Calculated properties

crystal, symmetry, case, expt., functional, result
KTlTe3, "C2/c, #15", "gap: own, wavelength: 2000, thickness: 500", -, r2SCAN+rVV10 with independent particles and r2SCAN+rVV10's gap, independent-particle electronic dielectric constant 16.32
(NF3)(CF4), "R3m, #160", -, -, rev-vdW-DF2, crystal density 1.87 g cm⁻³; energy relative to competing phases 7 meV/atom
RbH2PO3, P1, -, -, HSE, "calculated smallest direct band-gap energy Eg,dir 7.43 eV; crystal density 2.57 g cm⁻³; energy relative to competing phases 22 meV/atom"
Sr3As10P4, "P2_1/c, #14", -, -, r2SCAN+rVV10, crystal density 4.38 g cm⁻³; energy relative to competing phases 34 meV/atom; atomization energy per atom 3.49 eV per atom
RbTaPdAs2, "I-4m2, #119", -, -, r2SCAN+rVV10, formation energy from the elements -0.61 eV per atom
wurtz-stannite Li2CdGeO4, -, -, -, HSE, calculated band gap 4.18 eV
ScClF2, "P4/mmm, #123", -, -, "r2SCAN, of the electrons alone, at long wavelengths", RI 1.613; birefringence 0.237
La2GaAlO6, "R-3, #148", -, -, HSE, calculated band gap 5.76 eV
Ba4N2IBr, "R-3m, #166", -, -, r2SCAN+rVV10, formation energy from the elements -1.40 eV per atom
CsMn4As3, "P4/mmm, #123", -, -, r2SCAN+rVV10, average volume per atom 23.1 Å³ per atom
TcH, "Fm-3m, #225", -, -, r²SCAN, net magnetic moment μ 0.00 μB per atom
In2(CN2)3, "R-3c, #167", -, -, "r2SCAN, of the electrons alone, at long wavelengths", RI 1.953; birefringence 0.583
tetragonal BiOBr, -, -, "smallest direct gap = 3.0 eV (293 K, optical absorption)", HSE, "calculated smallest direct band-gap energy Eg,dir 3.30 eV"
Sb4Br3, "P-1, #2", -, -, r2SCAN+D4, average volume per atom 36.5 Å³ per atom
Li2Cu3Be, "R-3m, #166", -, -, PBEsol with the coupling to phonons, Sommerfeld constant γ 6.14 mJ/(mol K²)
Nb4CuBe, "P4/mcc, #124", -, -, r2SCAN with the coupling to phonons, electronic heat capacity coefficient γel (r2SCAN functional) 15.09 mJ/(mol K²)